Simulation summary

gaseous GaMe2(NSi2H6), name: (disilylamido)dimethylgallium by r2SCAN-D4//ωB97X-D3(BJ) (remark: not checked against measurements) => IP_ad 8.28 eV, AEA 0.48 eV, vertical detachment energy of the anion 1.50 eV
gaseous PdBr2, name: palladium dibromide by CCSD(T)//ωB97X-D3(BJ) (remark: not checked against measurements) => first adiabatic ionization energy (cation relaxes to a rearranged structure) 9.38 eV, E(neutral) − E(anion) with both at the neutral equilibrium geometry 2.86 eV, AEA 4.09 eV, vertical detachment energy of the anion 4.42 eV
gaseous ZrFCl, name: chlorofluorozirconium by ωB97M-V//ωB97X-D3(BJ) (remark: not checked against measurements) => IP_ad 7.15 eV, E(neutral) − E(anion) with both at the neutral equilibrium geometry 1.21 eV
gaseous RuO3, name: ruthenium trioxide by r2SCAN-D4//ωB97X-D3(BJ) (remark: not checked against measurements; the double hybrid and the other functionals disagree) => IP_ad 10.55 eV, vertical detachment energy of the anion 3.03 eV
gaseous Mn(MeCp)(CO)2, name: dicarbonyl(methylcyclopentadienyl)manganese by ωB97M-V//ωB97X-D3(BJ) (remark: a ground state's spin is unsure) => IP_ad 6.45 eV
gaseous Fe(CO)2, name: dicarbonyliron by ωB97M-V//ωB97X-D3(BJ) (remark: unsure, as CCSD(T) disagrees) => IP_ad 6.28 eV
gaseous NCl, name: nitrogen monochloride by B2GP-PLYP-D3(BJ)//ωB97X-D3(BJ) (remark: not checked against measurements) => IP_ad 10.85 eV, E(neutral) − E(anion) with both at the neutral equilibrium geometry 0.44 eV
gaseous MnOCl, name: chlorooxomanganese by ωB97M-V//ωB97X-D3(BJ) (remark: not checked against measurements; spin-contaminated; a ground state's spin is unsure) => first adiabatic ionization energy (cation relaxes to a rearranged structure) 9.89 eV
gaseous SeCl(OiPr), name: chloro(isopropoxo)selenium by B2GP-PLYP-D3(BJ)//ωB97X-D3(BJ) (remark: not checked against measurements; the ion is at best metastable) => IP_ad 8.35 eV
gaseous CrMe2, name: dimethylchromium by ωB97M-V//ωB97X-D3(BJ) (remark: not checked against measurements) => first adiabatic ionization energy (cation relaxes to a rearranged structure) 6.27 eV, AEA 0.91 eV, vertical detachment energy of the anion 1.37 eV
gaseous Cu(NMe2), name: (dimethylamido)copper by ωB97M-V//ωB97X-D3(BJ) (remark: not checked against measurements; a structure keeps a stray imaginary mode) => IP_ad 6.68 eV
gaseous FeI(CO)3, name: tricarbonyliodoiron by ωB97M-V//ωB97X-D3(BJ) (remark: not checked against measurements; far from the other functionals; a ground state's spin is unsure) => IP_ad 7.53 eV
gaseous PhSH, name: benzenethiol by r2SCAN-D4//ωB97X-D3(BJ) => IP_ad 8.03 eV
gaseous Zr(NMe2)2, name: bis(dimethylamido)zirconium by ωB97M-V//ωB97X-D3(BJ) (remark: not checked against measurements; a ground state's spin is unsure; spin-contaminated) => IP_ad 5.49 eV, E(neutral) − E(anion) with both at the neutral equilibrium geometry 0.20 eV, AEA 0.36 eV
gaseous SFBr, name: bromofluorosulfur by ωB97M-V//ωB97X-D3(BJ) => IP_ad 9.48 eV
gaseous PMe3, name: trimethylphosphine by PBE0-D3(BJ)//ωB97X-D3(BJ) (remark: not checked against measurements) => IP_ad 7.58 eV